C6H6 adsorbed on O-precovered Mo(321) with 16.2 O atoms per nm², 1.11 nm² cell | optB88-vdW//rev-vdW-DF2 (remark: the same calculation in rev-vdW-DF2 missed its lab check on clean surfaces) | adsorbate binding energy (negative = attractive): -0.82 eV